Computed values

RPBE-D3//r²SCAN+rVV10 run on hexafluoroacetylacetone (enol) adsorbed on GaN(0001), with NH2 on three in four of the top Ga atoms and NH3 on the rest, coverage 0.95 per nm², intact (remark: not checked against measurements; the slab has an unscreened polarization field; at best metastable, as a reacted form is lower in r2SCAN+rVV10) finished: binding energy to the surface (negative if bound) = -0.49 eV
rev-vdW-DF2 run on Si₂H₆ on Si-terminated HfSi(210) (b < c < a setting) (remark: this method missed its lab check; an adsorbate has partly split) finished: ΔE_ads (negative for stable adsorption) = -2.05 eV, formation energy relative to SiH₄(g) and H₂(g) = -1.94 eV
RPBE//rev-vdW-DF2 run on Zn(C₂H₅)₂* on hfac-precovered Rh(111) (1.3 hfac/nm²), 1.57 nm² cell, hfac: hexafluoroacetylacetonate (remark: the same calculation in rev-vdW-DF2 missed its lab check on clean surfaces; an adsorbed state may be short-lived; it may split as it lands) finished: ΔE_ads (negative for stable adsorption) = 0.45 eV
ωB97M-V//r²SCAN+rVV10 run on PH₃ on fluorinated MgO(111) whose bridging F density is 13.1 nm⁻², coverage 1.09 per nm², intact (remark: not checked against measurements) finished: binding energy to the surface (negative if bound) = -0.15 eV
RPBE//rev-vdW-DF2 run on atomically adsorbed iodine on F-covered Mo₃Si(110) (Si-terminated, initial F coverage 14.8 per nm²), 1.35 nm² cell (remark: the same calculation in rev-vdW-DF2 missed its lab check on clean surfaces; the surface itself rearranges; the layer has a lower arrangement that the search missed; may include a further rebuilding of the surface) finished: ΔE_ads (negative for stable adsorption) = -1.22 eV
HSE06-D3//r²SCAN+rVV10 run on OH adsorbed on β-Si3N4(10-10) with 4.5 NH2 and 4.5 NH per nm², coverage 0.76 per nm², intact (remark: not checked against measurements; at best metastable, as a reacted form is lower in r2SCAN+rVV10; a bond of the surface opens) finished: binding energy to the surface (negative if bound) = -0.89 eV
rev-vdW-DF2//r²SCAN+rVV10 run on BF₃ adsorbed on Si₀.₅Ge₀.₅(100) terminated by OH at every dimer Si and H at every dimer Ge, on alternating sides of the row, coverage 0.82 per nm², intact (remark: not checked against measurements; one random arrangement of the alloy) finished: binding energy to the surface (negative if bound) = -0.73 eV
r²SCAN+rVV10 run on EtOH adsorbed on fluorinated bixbyite In2O3(111), with 10.1 F per nm², coverage 0.56 per nm², intact (remark: not checked against measurements; one of several forms of this termination; a bond of the surface opens) finished: binding energy to the surface (negative if bound) = -1.55 eV
rev-vdW-DF2 run on RuCp2 adsorbed on Ru(10-15) precovered with 8.9 NH per nm², 1.69 nm² cell (remark: this method missed its lab check on clean surfaces) finished: ΔE_ads (negative for stable adsorption) = -0.84 eV
optB88-vdW//rev-vdW-DF2 run on AlCl₃(ads) on (Al,Ni)-terminated NiAl(110) with CO(ads) already present at 8.5 nm⁻², 0.94 nm² cell (remark: the same calculation in rev-vdW-DF2 missed its lab check on clean surfaces) finished: ΔE_ads (negative for stable adsorption) = -0.83 eV
r²SCAN+rVV10//rev-vdW-DF2 run on RuO4 adsorbed on Ru/Si-terminated CsCl-type RuSi(110) precovered with 14.4 Si per nm², 0.97 nm² cell (remark: the same calculation in rev-vdW-DF2 missed its lab check on clean surfaces; the surface itself rearranges; the layer rearranges into a higher form than its reference, and a lower one may exist; it may split as it lands) finished: ΔE_ads (negative for stable adsorption) = -9.18 eV, adsorption energy relative to that on the clean surface (positive = destabilized) = -3.74 eV
rev-vdW-DF2 run on H2 adsorbed on Mo(110) precovered with 2.3 acac per nm², 1.75 nm² cell, acac: acetylacetonate (remark: this method missed its lab check on clean surfaces; the layer has a lower arrangement that the search missed) finished: ΔE_ads (negative for stable adsorption) = -0.40 eV